Simulation summary

Crystal & Space group & System & Theory & Remark & Result \\
\hline
AlGa$_3$P$_3$As & Pmm2 & - & HSE06 & - & calculated largest eigenvalue gap in the neighborhood of the Fermi level 2.077 eV; calculated highest occupied to lowest unoccupied eigenvalue gap 2.077 eV \\
Li$_7$Na & Im$\bar{3}$m & - & PET-OMat-S (machine-learned potential) & - & bulk modulus 12 GPa \\
Mn23C6 & Fm-3m & Li substituting for Mn (3-fold site), 1 in 23 & PBEsol+DMFT & - & maximum dynamically screened moment of a d shell in the paramagnetic state 0.945 μ_B; instantaneous d-shell moment (maximum over sites) 2.255 μ_B \\
Al$_4$Nb$_2$La & I4/mmm & neutral antisite lanthanum on the niobium sublattice (LaNb), 28-atom cell, from the pure elements & LDA & doubtful: it includes the strain energy of another functional's geometry & ΔE$_f$ 0.47 eV \\
GaAuHf$_4$N$_2$ & P$\bar{6}$m2 & - & r2SCAN+SOC & - & calculated electronic band gap 0.00 eV \\
VSrO$_2$H & P4/mmm & vanadium-site manganese ($\mathrm{Mn_{V}}$), 1 in 8 & PBEsol & doubtful & substitution energy E$_{sub}$ 0.71 eV \\
(10$\bar{1}$0) In$_3$Pd$_2$Ca$_3$Ge surface & P$\bar{6}$2m & 6.6 Å film & HSE06 & doubtful: it includes the strain energy of another functional's geometry & surface energy σ 0.85 J/m^2 \\
PdSe$_6$I$_2$ & P$\bar{1}$ & 2D sheet, 4 layers & EV93 & - & E$_{vac}$ − E$_{VBM}$ 5.24 eV \\
barium monosulfide (BaS) & R$\bar{3}$m & neutral barium vacancy (VBa), under +0.8% of biaxial strain in the (111) plane, 32-atom cell & rSCAN & doubtful: the moment doesn't fit the electron count, so bands are partly filled on this k-mesh & total magnetic moment per cell 1.836 μ_B; max. atomic spin moment m$_s$ 0.227 μ_B \\
Ga$_2$Pt$_2$FeMnTi$_2$ & P$\bar{4}$m2 & platinum-site silver (AgPt) (site 2 of 2), 1 in 8 & r2SCAN & doubtful & substitution energy E$_{sub}$ 2.36 eV \\
PtLa$_2$N$_2$ & I4/mmm & nitrogen-site arsenic (AsN), 1 in 10 & r2SCAN & - & substitution energy E$_{sub}$ 1.61 eV \\
Cd2Zn4S3Se3 & P3m1 & neutral Zn vacancy (site 4 of 4), 48-atom cell, from the pure elements & r2SCAN+D4 & doubtful: it includes the strain energy of another functional's geometry & ΔE$_f$ 3.60 eV \\
Mo$_5$NbCN$_5$ & Pm & - & HSE06 & - & heat of formation -0.44 eV atom⁻¹ \\
dipotassium hexafluoromanganate (K$_2$MnF$_6$) & Fm$\bar{3}$m & potassium-site cesium (CsK), 1 in 8 & HSE06 & - & substitution energy E$_{sub}$ 0.10 eV \\
Na$_2$PSe$_3$ & Cmce & - & MVS & - & calculated largest eigenvalue gap in the neighborhood of the Fermi level 2.612 eV; calculated highest occupied to lowest unoccupied eigenvalue gap 2.612 eV \\
Ir$_4$Y$_2$Ge$_3$Si & P$\bar{4}$m2 & neutral iridium vacancy (VIr) (site 3 of 3), 30-atom cell, from the pure elements & N12 & doubtful: it includes the strain energy of another functional's geometry & ΔE$_f$ 1.73 eV \\